DFT results

Calculations on a vacant O lattice site in rutile tin dioxide (neutral charge state) with PBEsol (remark: a lower structure may have been missed; this charge state may not be the stable one) yield a distance from the vacant site to Sn (the 2 nearest Sn) of 2.04 Å, a distance from the vacant site to Sn (the 3rd nearest Sn) of 2.07 Å and a distance from the vacant site to O (the nearest O) of 2.62 Å.